## NiIn2S4 [C2/m]
r2SCAN+rVV10 results
remark: doubtful
hole mass (harmonic mean over directions): 1.133 m_e